Q: What does r²SCAN+rVV10 give for TlZnPuS3 (Cmcm)?
A: The size of the spin moment per plutonium atom with spin-orbit interaction included is 4.56 μ_B and the total spin magnetization with SOC is 4.85 μB per formula unit.

Q: What does r²SCAN+rVV10 give for CsUZrTe5 (Pmma)?
A: The size of the spin moment per uranium atom with spin-orbit interaction included is 2.09 μ_B.

Q: What does r²SCAN+U give for CoTiTeO6 (P-31c)?
A: The size of the spin moment per cobalt atom with spin-orbit interaction included is 2.68 μ_B.

Q: What does r²SCAN+U+rVV10 give for KMnPuCl6 (P-31c)?
A: The size of the spin moment per manganese atom with spin-orbit interaction included is 4.49 μ_B and the size of the spin moment per plutonium atom with spin-orbit interaction included is 4.54 μ_B.

Task: estimate the r²SCAN+U+rVV10 result for TlFe2PdBr8 (Cm).
Answer: size of the spin moment per palladium atom with spin-orbit interaction included 0.98 μ_B and total spin magnetization with SOC 7.00 μB per formula unit

Q: What does r²SCAN+U give for BiCr2TiO8 (Cmmm)?
A: The size of the spin moment per chromium atom with spin-orbit interaction included is 2.16 μ_B and the total spin magnetization with SOC is 5.00 μB per formula unit.

Task: estimate the r²SCAN result for CoIr2 (C2/m).
Answer: size of the spin moment per cobalt atom with spin-orbit interaction included 2.03 μ_B and size of the spin moment per iridium atom with spin-orbit interaction included 0.29 μ_B

Task: estimate the r²SCAN result for RuPd7Pt4 (P-3m1).
Answer: size of the spin moment per platinum atom with spin-orbit interaction included 0.10 μ_B and total spin magnetization with SOC 1.24 μB per formula unit

Q: What does r²SCAN give for Bi3OsO8 (P-1)?
A: The size of the spin moment per osmium atom with spin-orbit interaction included is 0.32 μ_B.

Q: What does r²SCAN+rVV10 give for CH4O7P2Pu (P-1)?
A: The size of the spin moment per plutonium atom with spin-orbit interaction included is 3.38 μ_B and the total spin magnetization with SOC is 3.84 μB per formula unit.

Q: What does r²SCAN give for Li2PaRuO6 (R-3)?
A: The size of the spin moment per ruthenium atom with spin-orbit interaction included is 1.57 μ_B.

Q: What does r²SCAN give for GdAu3Al7 (R-3c)?
A: The size of the spin moment per gadolinium atom with spin-orbit interaction included is 7.09 μ_B.